{"compound": "SiCl4 adsorbed on Br-precovered (6.5 nm⁻²) Si-terminated NbSi2(10-12)", "system": "periodic surface cell of 1.53 square nanometres", "method": "rev-vdW-DF2", "remark": "the surface itself rearranges", "r_max(Cl–Si), adsorbate-internal bonds [Å]": 2.04}
{"compound": "Sn on Ga's site near the interface of amorphous SiO2 on amorphous InGaZnO4 (model 2)", "system": "6.3 Å from interface 1 in a-InGaZnO4, coordinated by 4 O", "method": "DFT-HSE06", "remark": "one site in one model", "total spin magnetisation in charge state +1 [μ_B]": 0.00, "nearest-neighbour distance of the Sn atom (Sn–O), q = +1 [Å]": 1.979, "net atomic charge on the Sn atom from IAO population analysis, charge state +1 [e]": 1.72}